Calculated properties

DFT (r2SCAN) run on B10Ta4Ti (Cmmm, No. 65) finished: density ρ = 10.83 g/cm3, E_hull (compound itself excluded from the hull) = 36 meV per atom, cohesion energy = 7.35 eV per atom, total DOS at the Fermi energy = 0.27 per eV per atom
r2SCAN+rVV10 run on Hf2Te3 (R-3) finished: current spin polarization (I_maj − I_min)/(I_maj + I_min) = 0.00 %, √⟨v_F²⟩ = 4.59 10⁵ m/s, minimum plasma frequency over all directions = 0.78 eV, ρλ product = 32.0 10⁻¹⁶ Ω m², ρλ figure of merit along the optimum axis = 22.1 10⁻¹⁶ Ω m², resistivity × electron MFP, worst axis = 300.2 10⁻¹⁶ Ω m²
hybrid DFT (HSE06) run on Mg18O19 (P-3m1, No. 164) finished: E_form = -2.7 eV per atom
r2SCAN+rVV10 run on Au3NbTe4 (Fmm2, No. 42) finished: r2SCAN-BTE κl ∥ a at room temperature = 0.74 W/(m·K), phonon thermal conductivity along b at room temperature from r²SCAN Boltzmann transport calculations = 0.68 W/(m·K), lattice thermal conductivity along the c axis at room temperature (BTE, r2SCAN) = 0.36 W/(m·K), thermal-conductivity-weighted median phonon mean free path at room temperature from r2SCAN BTE calculations = 30.0 nm, lattice contribution to the thermal conductivity at room temperature (directional average, single isotope per element, r2SCAN + BTE) = 0.59 W/(m·K), proportion of heat-carrying phonon scattering due to four-phonon interactions in an r2SCAN BTE calculation at room temperature = 19.4 %
hybrid DFT (HSE06) run on Be2S20Si9 (P-42m, No. 111) finished: calculated direct gap Eg^dir = 3.62 eV, density ρ = 2.07 g/cm3, E_hull (compound itself excluded from the hull) = 44 meV per atom
DFT (r2SCAN) run on In3S2 (C2/m) finished: calculated bandgap energy = 0.5 eV
r2SCAN+rVV10 run on thiospinel CoRh2S4 (Fd-3m), (110) surface finished: E_surf = 1.4 J/m²
Boltzmann equation in PET-MAD, on a structure that the potential relaxed and DFT didn't run on BaLa2O7Sc2 (P42/mnm, No. 136), temperature: 300 finished: relative weight of the Wigner coherence term in κ_lat at room temperature (BTE with an ML interatomic potential) = 25.49 %, MLIP-BTE ratio of four-phonon to total scattering for heat-conducting modes at room temperature = 3.6 %, mean free path above which phonons carry half of the heat at room temperature (Boltzmann transport, machine-learned potential) = 24.9 nm, phonon thermal conductivity along a at room temperature from the BTE with MLIP force constants = 3.05 W/(m·K), lattice thermal conductivity along the b axis at room temperature from the Boltzmann transport equation with a machine-learning potential = 3.05 W/(m·K), c-axis κ_lat at room temperature from Boltzmann transport with a machine-learned force field = 3.21 W/(m·K)
DFT (r2SCAN) run on C2MoNTi2 (P63/mmc, No. 194), (10-10) facet finished: E_surf = 2.2 J/m²
DFT (r2SCAN) run on YAl3Ge3 (R-3) finished: total magnetic moment per atom = 0.0 Bohr magnetons per atom
DFT (r2SCAN) run on INaO6Pb2 (Pa-3, No. 205) finished: E_form = -1.1 eV per atom
hybrid DFT (HSE06) run on GaSiTe (R-3m, No. 166) finished: smallest HSE06 direct gap between the first and second conduction bands near the band edge (up to 5 eV) = 0.12 eV, HSE06-calculated limited DOS effective mass of electrons = 1.58 mₑ
r2SCAN+rVV10 run on IrRhS4Tl2 (R-3m, No. 166) finished: total magnetic moment per atom = 0.0 Bohr magnetons per atom
r2SCAN+rVV10 run on Li3P (Fm-3m, No. 225) finished: density ρ = 1.66 g/cm3, E_hull (compound itself excluded from the hull) = 33 meV per atom, cohesion energy = 2.86 eV per atom [experiment: Li3P (Na3As type, P63/mmc): density 1.43 g/cm³ (298 K)]
Boltzmann equation in PET-OMat, on a structure that the potential relaxed and DFT didn't run on pyrochlore Nd2O7Zr2, temperature: 300 finished: MLIP-BTE average phonon linewidth normalized by frequency at room temperature = 12.50 %
PET-OMATPES, in a cluster expansion on structures that the potential relaxed and DFT didn't run on Mn3Al5 (I4/mmm) finished: ordering energy from an MLIP-based cluster expansion = 109 meV per atom